DFT results

ScZnAlO$_{4}$ [R3m, rhombohedral], -3% equibiaxial strain in (0001) by GGA-PBEsol (remark: doubtful) => hole mass (harmonic mean over directions) 1.808 m_e